DFT results

* monoclinic NbO₈Ti₃ in C2/m: PBE minimum distance from Nb to its nearest neighbors 1.999 angstrom, first-shell Nb bond distance (max.) 2.021 angstrom
* monoclinic Mo₂NbW in P2/m: PBE minimum distance from Nb to its nearest neighbors 2.771 angstrom, first-shell Nb bond distance (max.) 2.784 angstrom